r²SCAN run on BiCsSSe (R3m), -1.6% (0001) biaxial strain finished: mean atomic volume = 32 Å³/atom
SevenNet-0 (machine-learned potential) run on L12 AlPt3, -1.6% (110) biaxial strain finished: strain energy = 5.486 meV per atom, average in-plane normal stress (+ tensile, − compressive) = -3.570 GPa